First-principles data

| formula | symmetry | functional | computed maximum bandgap in the neighbourhood of the Fermi energy [eV] | computed HOMO-LUMO energy gap ΔE_HL [eV] |
|---|---|---|---|---|
| tetragonal HgCd2MgS4 | I-42m | r2SCAN0 | 3.113 | 3.113 |